Simulation summary

Formula  Space group  Theory  Remark  Excess enthalpy over a mechanical mixture of Fm-3m BaTiF6 and Fm-3m CaTiF6 [meV per atom]
Ti3Ca2BaF18  Immm, no. 71  hybrid DFT (HSE06)  doubtful: it includes the strain energy of another functional's geometry  17.23